Simulation summary

| formula | system | functional | remark | result |
|---|---|---|---|---|
| In-Zn-O in the amorphous phase (In:Zn at. ratio 1:2) | O atom (bonded to 2 In and 2 Zn; 3.30 Å from the defect) at interstitial H (charge -1; as H on metal; nearest metals Zn at 1.6 Å, In at 1.9 Å, Zn at 2.7 Å, Zn at 2.8 Å and Zn at 2.8 Å) | HSE06 on r2SCAN geometries | such values missed their lab check; a learned potential made the glass; the structure isn't a minimum in HSE06; usually not the lowest form at this charge | quadrupole coupling C_Q of ¹⁷O 2.92 MHz |
| amorphous SiO2 with 4.1 OH per nm² | reaction O-H* + Si2Cl6 → O-SiCl3* + SiHCl3, 1.45 nm² cell | r2SCAN+rVV10 | one patch of a glass that a learned potential made; the slab has a lower form | length of the new Si-O bond in the product 1.60 Å |
| monoclinic Ga2O3 | W_Ga center, Ga site type: 6 × O at mean 2.00 Å, spin polarization 1 μB at q = +2 and 2 μB at q = +1 | DFT-r2SCAN | the host also self-traps holes; from an extrapolated curve; such barriers missed their lab check, and real ones can be far lower | Marcus capture barrier (hole capture at charge +1) 0.48 eV |
| monoclinic HfO2(001) between Ti3AlC(001) electrodes | O atom (bonded to 2 Hf at 2.00 to 2.03 Å and 1 Ti at 2.15 Å; 2.9 Å from the defect's centre; 2.1 Å into the monoclinic HfO2(001) from the electrode's outer plane) at interstitial N (0.4 Å outside the electrode's outer plane) in a stack | r2SCAN ΔSCF | atoms' shifts narrowly missed their lab check; one small model of the interface; the stack's own moments are left out | core-level O 1s binding-energy shift (relative to the same atom without the defect) -0.06 eV |
| tetragonal MoSi2 | Ge_Mo center | RPBE | not checked against measurements | relaxation volume 9.3 Å³; slope of the formation energy with tensile biaxial strain in the (001) plane -229 meV/%; slope of the formation energy with tensile strain under uniaxial stress along [100] -86 meV/% |
| Si replacing W at the coincidence heterointerface of the tetragonal polymorph of WSi2, (110) face, and the Ti-terminated (111) face of TiN | antisite areal density 1/0.71 nm⁻², 4:9 coincidence-site supercell, twisted by 0.2°, with 1.2% and 0.4% strain on TiN | DFT-r2SCAN | not checked against measurements; an idealized interface, with no sites tried inside the TiN; the conductor would break within itself first | free-surface segregation energy from a substitutional site in bulk WSi2 (negative if bound) (antisite atom on the WSi2 fracture surface) -4.81 eV |
| isolated neutral As–Hg diatomic system | lowest-energy state found, with respect to the isolated atoms | scalar-relativistic Hartree-Fock | not checked against measurements | interaction energy (0.35 Å apart) 9088.5 eV; interaction energy (0.4 Å apart) 6261.4 eV; interaction energy (0.45 Å apart) 4427.1 eV; interaction energy (0.5 Å apart) 3160.2 eV; interaction energy (0.6 Å apart) 1667.0 eV; interaction energy (0.7 Å apart) 950.5 eV |
| initially clean a-HfO2 after O → 2 Cl exchange at 2.5 O sites per nm² | surface unit cell of 1.20 nm² | HSE06//r2SCAN+rVV10 | a rebuilt layer, which a real surface needn't reach; one patch of a glass that a learned potential made | shift of the vacuum level from the unmodified surface (against the potential deep in the slab) 0.78 eV |
| bare hexagonal La2O3(0001) | reaction La* + 3 Hacac(g) → La vacancy holding 3 H + La(acac)3(g) at a top La atom (originally bonded to 6 O), 1.20 nm² cell | RPBE//r2SCAN+rVV10 | r2SCAN+rVV10 missed its lab check on which materials etch | overall reaction energy per atom removed -2.04 eV |
| Br_Ta in the outermost atomic layer of Ta(110) | Br displaced from the lattice site after relaxation | rev-vdW-DF2 | - | height of Br above the clean surface's top atoms 1.65 Å; displacement of Br from the lattice site 2.12 Å; distance from Br to the nearest Ta 2.67 Å; Bader charge of Br -0.64 e; largest displacement of a host atom 0.19 Å |
| bare W(110) surface | HfCl4 adsorbed on a full inhibitor layer of benzotriazole (bound by benzotriazole → C6H5N3*; 2.0 per nm²), in-plane cell area 1.48 nm², pressure of the gas 10 Pa | transition-state theory on optB88-vdW//r2SCAN+rVV10 | not checked against measurements; with estimated vibrations | log10 of the equilibrium fractional coverage by the intact molecule, ignoring reactions (250 °C) -1.5 |
| SiClI3 adsorbed on the Ni/Si termination of NiSi(111) | - | r2SCAN+rVV10//rev-vdW-DF2 | the same calculation in rev-vdW-DF2 missed its lab check on binding energies | harmonic free energy of adsorption at 10 Pa (200 °C) 0.55 eV; harmonic free energy of adsorption at 10 Pa (300 °C) 0.82 eV; harmonic free energy of adsorption at 10 Pa (400 °C) 1.08 eV |
| Ca and Hf co-doped wurtzite AlN (8.33% and 8.33% of cation sites, respectively) | (0001) film, -3% biaxial strain, one Al40Ca4Hf4N48 SQS, single-domain | DFT-PBEsol | not checked against measurements | piezoelectric constant e33 1.12 C/m²; piezoelectric constant e31 -0.77 C/m²; piezoelectric constant e15 -0.61 C/m²; piezoelectric constant e31,f of a clamped film -1.17 C/m² |
| one Ru atom on free-standing pristine monolayer 1H-MoS2, at 6% biaxial tension | - | HSE06+rVV10 on r2SCAN+rVV10 geometries | not checked against measurements; may not be converged; assumes that the spin changes freely | barrier to pass through the sheet from its deepest site 1.50 eV |
| 180° DW on (010) in o-Hf0.75Zr0.25O2 (Pca21) | with the tetragonal pattern kept and the polar layers shifted by half a cell, cations ordered with one Zr in each 12-atom cell | DFT-PBEsol | not checked against measurements | wall energy 347.3 mJ/m²; barrier for the whole wall to move one step (with oxygen staying in its cation tetrahedron) 94.7 mJ/m²; change in polarization across the wall (with oxygen staying in its cation tetrahedron) 108.8 μC/cm² |
| pristine RuAl (110) facet | C atom (bonded to 3 H and C; 3.3 Å above the adsorbate-free surface's top heavy atom; one of 3 alike) of intact adsorbed Si(OEt)4, 1.00 nm⁻² coverage | r2SCAN+rVV10 | at best metastable, as a reacted form is lower | shortest bond length C-H 1.09 Å; longest bond length C-H 1.10 Å; bond length C-C 1.51 Å |